Computed values

At the r2SCAN meta-GGA level, Rh1 Sc1 Ti1 [P4/nmm] shows an electronic density of states near the Fermi level (within about 0.2 eV) of 0.744 states/eV per atom, a direction-averaged Drude plasma frequency of 2.431 eV, a ħω_p,ab of 2.577 eV, a c-axis Drude plasma frequency of 2.110 eV, a ρ × λ (directional average) of 18.70 10⁻¹⁶ Ω m² and a basal-plane ρλ of 16.52 10⁻¹⁶ Ω m².
At the DFT (PBEsol) level, Pb3InO [Pm-3m] shows an electronic density of states near the Fermi level (within about 0.2 eV) of 0.331 states/eV per atom.
At the r2SCAN meta-GGA level, NbIr3 [Pm-3m] (+2% uniaxial strain along [110]) shows an electronic density of states near the Fermi level (within about 0.2 eV) of 0.356 states/eV per atom, a Fermi-surface average of vF of 6.457 10⁵ m/s, a strain-induced change in total energy of 9.841 meV/atom and a uniaxial stress (tension positive) of 10.32 GPa.
According to MS0, Ga2 Sc1 [P6/mmm] has an electronic density of states near the Fermi level (within about 0.2 eV) of 0.369 states/eV per atom and a Fermi-surface average of vF of 6.328 10⁵ m/s.
According to r2SCAN+D3(BJ), Pt5 Zn3 [R-3m] has an electronic density of states near the Fermi level (within about 0.2 eV) of 0.406 states/eV per atom.
At the DFT (PBEsol) level, WCu2 [I4/mmm] shows an electronic density of states near the Fermi level (within about 0.2 eV) of 0.551 states/eV per atom and a Fermi-surface average of vF of 5.518 10⁵ m/s.
At the DFT-LDA level, Sr2PtPd3 [R-3m] shows an electronic density of states near the Fermi level (within about 0.2 eV) of 0.559 states/eV per atom.
According to vdW-DF-cx, B2 RuAl [Pm-3m] (biaxially strained by +0.5% in the (110) plane) has an electronic density of states near the Fermi level (within about 0.2 eV) of 0.811 states/eV per atom, a Fermi-surface average of vF of 5.468 10⁵ m/s, a strain-induced change in total energy of 0.901 meV/atom and a mean in-plane stress (negative in compression) of 2.060 GPa.
At the PBEsol+SOC level, Co2 In1 Mn1 [Fm-3m] shows an electronic density of states near the Fermi level (within about 0.2 eV) of 1.040 states/eV per atom, a highest spin magnetic moment among all atomic sites of 3.025 Bohr magnetons and a max. abs. orbital moment on a single atom of 0.022 Bohr magnetons.
At the r2SCAN-L level, AlB3P2Bi2 [Cmm2] shows an electronic density of states near the Fermi level (within about 0.2 eV) of 0.322 states/eV per atom.
At the optB86b-vdW level, In4 Pb1 S3 [I4/mmm] shows an electronic density of states near the Fermi level (within about 0.2 eV) of 0.273 states/eV per atom.
According to HISS, Cu1 Ti1 Zr2 [P4/mmm] has an electronic density of states near the Fermi level (within about 0.2 eV) of 0.495 states/eV per atom and a Fermi-surface average of vF of 3.395 10⁵ m/s.
At the rVV10 level, Se6 Sn1 Ti1 Zr1 [P3m1] shows an electronic density of states near the Fermi level (within about 0.2 eV) of 0.164 states/eV per atom.
At the r2SCAN meta-GGA level, Cu1 Ni1 Te1 [F-43m] (pressurized to 20 GPa) shows an electronic density of states near the Fermi level (within about 0.2 eV) of 0.408 states/eV per atom and a Fermi-surface average of vF of 7.393 10⁵ m/s.
At the v2-sregTM level, Hg1 Sn2 Te5 Zn2 [Imm2] (remark: doubtful) shows an electronic density of states near the Fermi level (within about 0.2 eV) of 0.267 states/eV per atom.
At the DFT (PBEsol) level, Nb1 Ti1 V1 W1 [F-43m] (pressurized to 4.5 GPa) shows an electronic density of states near the Fermi level (within about 0.2 eV) of 1.581 states/eV per atom and a Fermi-surface average of vF of 4.018 10⁵ m/s.